crystal	symmetry	system	functional	result	lab value
Cs₂Rb₆K₆Si₄Te₃F₂₄	R3̄m	-	DFT-r2SCAN	compression modulus 17 GPa	-
Pa₃BrO₈	C2/m	(001) facet	r²SCAN+rVV10	ionization potential (IP) 6.57 eV	-
NaSrCaSiO₄F	Ima2	-	DFT-r2SCAN	formation enthalpy -3.24 eV per atom	-
LuTiO₃	Pnma	-	r²SCAN+U	D_calc 7.97 g/cc; energy above the convex hull of competing phases -10 meV per atom	-
Fe₂O₂(TeO₃)	P1̄	-	r²SCAN+U	formation enthalpy -1.41 eV per atom	-
Sc4As3Se	I4/mmm	-	DFT-r2SCAN	compression modulus 92 GPa	-
ordered Cs₀.₂₅Rb₀.₇₅BaZrNbO₆	P4̄3m	-	DFT-r2SCAN	magnetization M 0.00 μB/atom	-
ordered Mg₀.₅Zn₀.₅O	P3m1	gold in an interstitial position	r²SCAN, against HSE06's band edges	donor transition level below the conduction band minimum 0.45 eV; depth of the deepest CTL from the closest band edge 0.45 eV	-
2H-MoSe2	P63/mmc	-	DFT-HSE06	computed band gap 1.48 eV	band gap = 1.1 eV (2H, indirect, bulk)
RbCa₂Cl₅	C2/m	-	r²SCAN+rVV10	cell volume per atom 35.0 Å³ per atom	-
Sc₃Nb₃Os₈Sn₂	Pm3̄m	(211) facet	r²SCAN+rVV10	vacuum work function 4.21 eV	-
Rb₂BeZnP₂	Pmma	-	DFT-r2SCAN	formation enthalpy -0.52 eV per atom	-
SrLaMgSbO₆	Pc	-	DFT-r2SCAN	hydrogenic donor binding energy 38.2 meV; effective donor Bohr radius aD 10.5 angstrom; effective static dielectric constant seen by a point charge 17.9	-
La₃GaO	Pm3̄m	(100) facet	RPBE	nitrogen adsorption energy calculated with the RPBE functional -1.73 eV	-
MgAl₂SnN₄	Pc	-	DFT-r2SCAN	D_calc 4.38 g/cc; cohesive energy (E_coh) 4.97 eV per atom	-
Gd2YO3ClF2	P4/nmm	-	r²SCAN+rVV10	largest atom-resolved magnetic moment 6.85 μB; spontaneous magnetization 0.00 T; energetic preference for ferromagnetism over the lowest-lying alternative ordering -4 meV per magnetic atom	-